DFT results

We ran RPBE on Si diffusion in bulk fcc Ir (remark: the same calculation in r2SCAN missed its lab check) and found that its energy of substitutional Si relative to the lowest-energy Si configuration there is 0.00 eV and its substitutional silicon–iridium vacancy pair energy relative to the most stable silicon state there is 1.41 eV.
When Si diffusion along the coincidence interface of Ru(0001) with N-terminated TiN(111) (16:13 heterointerface supercell, azimuthal angle 13.9°, misfit strain of 0.3% and 0.3% accommodated in TiN) is calculated with RPBE (remark: the same calculation in r2SCAN missed its lab check; an idealized interface), the energy of substitutional Si relative to the lowest-energy Si configuration there is 0.00 eV and the substitutional silicon–ruthenium vacancy pair energy relative to the most stable silicon state there is 0.65 eV.